1. Ni3Si (Pm-3m), B migration by the interstitial mechanism, under 1 bar each of B2H6 and H2, as if the solution stayed dilute and no compound formed: r2SCAN+rVV10 + harmonic transition-state theory on rescaled r2SCAN geometries and vibrations (remark: not checked against measurements; beyond the dilute limit, so only a formal value) log₁₀ of the permeability Φ (atoms m⁻¹ s⁻¹) at 400 °C 10.5, log₁₀ of the permeability Φ (atoms m⁻¹ s⁻¹) at 800 °C 17.1
2. orthorhombic titanium silicide TiSi2 (Fddd), fluorine hopping between interstitial positions, shortest axis a, longest axis c, along the fastest diffusion direction [100], exposed to F2 at 1 bar, treated as a dilute solid solution with no compound forming: PBEsol + harmonic transition-state theory on rescaled r2SCAN geometries and vibrations (remark: not checked against measurements) log₁₀ of the permeability Φ (atoms m⁻¹ s⁻¹) at 100 °C 12.3, log₁₀ of the permeability Φ (atoms m⁻¹ s⁻¹) at 400 °C 14.8, log₁₀ of the permeability Φ (atoms m⁻¹ s⁻¹) at 800 °C 16.2
3. cubic Ni-Al compound NiAl (Pm-3m), fluorine hopping between interstitial positions, at 1 bar F2, assuming a dilute solution and no compound formation: r2SCAN+rVV10 + harmonic transition-state theory on rescaled r2SCAN geometries and vibrations (remark: not checked against measurements) log₁₀ of the permeability Φ (atoms m⁻¹ s⁻¹) at 100 °C 12.4, log₁₀ of the permeability Φ (atoms m⁻¹ s⁻¹) at 400 °C 15.0, log₁₀ of the permeability Φ (atoms m⁻¹ s⁻¹) at 800 °C 16.3
4. W (Pm-3n), O migration by the interstitial mechanism, under 1 bar of O2, as if the solution stayed dilute and no compound formed: r2SCAN + harmonic transition-state theory (remark: this method missed its lab check on diffusivities) log₁₀ of the permeability Φ (atoms m⁻¹ s⁻¹) at 400 °C 10.9, log₁₀ of the permeability Φ (atoms m⁻¹ s⁻¹) at 800 °C 13.4
5. cubic Al (Fm-3m), hydrogen hopping between interstitial positions, H2 pressure of 1 bar, dilute-solution approximation, neglecting tunneling and compound formation: r2SCAN + harmonic transition-state theory (remark: this method missed its lab check on activation energies) log₁₀ of the permeability Φ (atoms m⁻¹ s⁻¹) at 100 °C 5.3, log₁₀ of the permeability Φ (atoms m⁻¹ s⁻¹) at 400 °C 11.6, log₁₀ of the permeability Φ (atoms m⁻¹ s⁻¹) at 800 °C 14.6
6. hexagonal tantalum boride TaB2 (P6/mmm), hydrogen hopping between interstitial positions, quantum tunneling not included, direction of highest diffusivity, lying in the (001) plane, H2 pressure of 1 bar, extrapolated from the dilute limit neglecting compound formation: r2SCAN + harmonic transition-state theory (remark: not checked against measurements; the real crystal is probably full of vacancies, unlike this ideal one) log₁₀ of the permeability Φ (atoms m⁻¹ s⁻¹) at 100 °C -23.5, log₁₀ of the permeability Φ (atoms m⁻¹ s⁻¹) at 400 °C -4.6, log₁₀ of the permeability Φ (atoms m⁻¹ s⁻¹) at 800 °C 4.2
7. orthorhombic iridium silicide IrSi (Pnma), carbon hopping between interstitial positions, fastest direction: [001], at 1 bar CH4 and 1 bar H2, dilute limit, compound formation neglected: RPBE + harmonic transition-state theory on rescaled r2SCAN geometries and vibrations (remark: not checked against measurements) log₁₀ of the permeability Φ (atoms m⁻¹ s⁻¹) at 100 °C -37.3, log₁₀ of the permeability Φ (atoms m⁻¹ s⁻¹) at 400 °C -8.3, log₁₀ of the permeability Φ (atoms m⁻¹ s⁻¹) at 800 °C 5.4
8. cubic Ni-Al compound Ni3Al (Pm-3m), oxygen hopping between interstitial positions, at 1 bar O2, assuming a dilute solution and no compound formation: r2SCAN + harmonic transition-state theory (remark: not checked against measurements; run without spin, though r2SCAN would give the crystal moments; beyond the dilute limit, so only a formal value) log₁₀ of the permeability Φ (atoms m⁻¹ s⁻¹) at 100 °C 11.3, log₁₀ of the permeability Φ (atoms m⁻¹ s⁻¹) at 400 °C 14.2
9. TiAl3 (I4/mmm), N migration by the interstitial mechanism, in the fastest direction, within the (001) plane, under 1 bar of N2, as if the solution stayed dilute and no compound formed: r2SCAN+rVV10 + harmonic transition-state theory on rescaled r2SCAN geometries and vibrations (remark: not checked against measurements; beyond the dilute limit, so only a formal value) log₁₀ of the permeability Φ (atoms m⁻¹ s⁻¹) at 100 °C 11.9, log₁₀ of the permeability Φ (atoms m⁻¹ s⁻¹) at 400 °C 14.6, log₁₀ of the permeability Φ (atoms m⁻¹ s⁻¹) at 800 °C 16.0
10. cubic hafnium carbide HfC (Fm-3m), hydrogen hopping between interstitial positions, H2 pressure of 1 bar, dilute-solution approximation, neglecting tunneling and compound formation: r2SCAN + harmonic transition-state theory (remark: not checked against measurements) log₁₀ of the permeability Φ (atoms m⁻¹ s⁻¹) at 100 °C -1.6, log₁₀ of the permeability Φ (atoms m⁻¹ s⁻¹) at 400 °C 7.5, log₁₀ of the permeability Φ (atoms m⁻¹ s⁻¹) at 800 °C 11.8
11. cubic Rh (Fm-3m), hydrogen hopping between interstitial positions, H2 pressure of 1 bar, dilute-solution approximation, neglecting tunneling and compound formation: RPBE + harmonic transition-state theory on rescaled r2SCAN geometries and vibrations (remark: the same calculation in r2SCAN missed its lab check on activation energies) log₁₀ of the permeability Φ (atoms m⁻¹ s⁻¹) at 100 °C 9.2, log₁₀ of the permeability Φ (atoms m⁻¹ s⁻¹) at 400 °C 13.8, log₁₀ of the permeability Φ (atoms m⁻¹ s⁻¹) at 800 °C 15.9
12. CuAl2 (I4/mcm), N migration by the interstitial mechanism, in the fastest direction, along [001], under 1 bar of N2, as if the solution stayed dilute and no compound formed: PBEsol + harmonic transition-state theory on rescaled r2SCAN geometries and vibrations (remark: not checked against measurements; beyond the dilute limit, so only a formal value) log₁₀ of the permeability Φ (atoms m⁻¹ s⁻¹) at 100 °C 14.4, log₁₀ of the permeability Φ (atoms m⁻¹ s⁻¹) at 400 °C 16.0, log₁₀ of the permeability Φ (atoms m⁻¹ s⁻¹) at 800 °C 16.9
13. tetragonal Ru-Al compound Ru2Al3 (I4/mmm), nitrogen hopping between interstitial positions, fastest diffusion direction, in the (001) plane, p(NH3) = p(H2) = 1 bar, assuming a dilute solution and no compound formation: RPBE + harmonic transition-state theory on rescaled r2SCAN geometries and vibrations (remark: not checked against measurements; reaching this path from the most stable site may cost more) log₁₀ of the permeability Φ (atoms m⁻¹ s⁻¹) at 100 °C -10.1, log₁₀ of the permeability Φ (atoms m⁻¹ s⁻¹) at 400 °C 4.8, log₁₀ of the permeability Φ (atoms m⁻¹ s⁻¹) at 800 °C 12.0
14. cubic Cu (Fm-3m), helium hopping between interstitial positions, exposed to helium at 1 bar, assuming the solute remains dilute and no compound precipitates: r2SCAN + harmonic transition-state theory (remark: not checked against measurements; rough, as the barrier is comparable to kT) log₁₀ of the permeability Φ (atoms m⁻¹ s⁻¹) at 100 °C -41.1, log₁₀ of the permeability Φ (atoms m⁻¹ s⁻¹) at 400 °C -15.4, log₁₀ of the permeability Φ (atoms m⁻¹ s⁻¹) at 800 °C -3.4
15. trigonal Ni-Al compound Ni2Al3 (P-3m1), hydrogen hopping between interstitial positions, without tunneling correction, along the fastest diffusion direction, weak anisotropy, p(H2) = 1 bar, dilute-solution approximation, compound formation ignored: PBEsol + harmonic transition-state theory on rescaled r2SCAN geometries and vibrations (remark: not checked against measurements) log₁₀ of the permeability Φ (atoms m⁻¹ s⁻¹) at 100 °C 8.1, log₁₀ of the permeability Φ (atoms m⁻¹ s⁻¹) at 400 °C 13.2, log₁₀ of the permeability Φ (atoms m⁻¹ s⁻¹) at 800 °C 15.6
16. cubic Rh-Al compound RhAl (Pm-3m), fluorine hopping between interstitial positions, at 1 bar F2, assuming a dilute solution and no compound formation: r2SCAN+rVV10 + harmonic transition-state theory on rescaled r2SCAN geometries and vibrations (remark: not checked against measurements) log₁₀ of the permeability Φ (atoms m⁻¹ s⁻¹) at 100 °C -1.9, log₁₀ of the permeability Φ (atoms m⁻¹ s⁻¹) at 400 °C 7.1, log₁₀ of the permeability Φ (atoms m⁻¹ s⁻¹) at 800 °C 11.3